DFT results

V8Se3S (space group #107) was studied in optB88-vdW (remark: doubtful: it includes the strain energy of another functional's geometry), where its energy of mixing from V2S and V2Se in the P4/nmm structure equals -0.539 meV/atom.